First-principles data

[HSE06 ΔSCF on r2SCAN geometries] magnesium oxide, (B_Mg–Ti_Mg) defect complex, charge +3, atom: B with 3 O at 1.40 to 1.41 Å and 3 Mg at 2.44 Å, part of the defect (remark: such values missed their lab check, which had only other elements): B 1s BE shift referenced to the boron-on-magnesium defect with charge +1 = 0.56 eV
[PBEsol ΔSCF on r2SCAN geometries] hexagonal boron nitride, (Be_B–N_B) defect complex, at the measured lattice, charge +1, atom: B with 3 N at 1.42 to 1.51 Å, 2.5 Å from the defect (remark: such values missed their lab check, which had only other elements): B 1s BE shift vs. pristine crystal = 1.78 eV